First-principles data

According to r2SCAN+rVV10, the reaction Si(OH)(OtBu)3 → C12H27O4Si* + H* (by O-H scission; Si(OH)(OtBu)3 = tris(tert-butoxy)(hydroxy)silane) at a full inhibitor layer of (dimethylamino)trimethylsilane (bound by SiMe3(NMe2) → SiC5H14N* + ½ H2; 1.9 per nm²), less one molecule per cell, on bare Ru(0001) (1.57 nm² cell) (remark: not checked against measurements) has a reaction energy (from the separated reactants to the adsorbed products) of -1.49 eV. At the transition-state theory on optB88-vdW//r2SCAN+rVV10 level, MoCl5 adsorbed on a full inhibitor layer of (dimethylamino)trimethylsilane (bound by SiMe3(NMe2) → SiC5H14N* + ½ H2; 0.9 per nm²) on pristine NiSi(010) in the Pnma setting, where b is the smallest lattice parameter (1.13 nm² periodic slab, gas held at 10 Pa) (remark: not checked against measurements; the slab has a lower form; with estimated vibrations) shows a log10 of the equilibrium fractional coverage by the intact molecule, ignoring reactions (400 °C) of 0.0.